Q: What does HSE06 hybrid DFT give for Bi5O7I (C2/m)?
A: The electronic permittivity is 5.56, the refractive index is 2.36, the birefringence is 0.149, the reflectance below the gap is 0.163 and the electronic polarisability is 35.0 Å³ per formula unit.